r2SCAN run on SbGa3Se4Te2 in Cm finished: calculated lowest direct bandgap = 1.387 eV
r2SCAN run on K2CdThTe4 in P2/m finished: average distance from Te to its 3 nearest neighbors = 3.138 Å
DD-r2SCANH run on Ba2SH2 in P-3m1, at 4.5 GPa finished: calculated bandgap energy = 3.85 eV
LDA run on InLa2 in I4/mmm finished: cell volume per atom = 28.2 Å^3/atom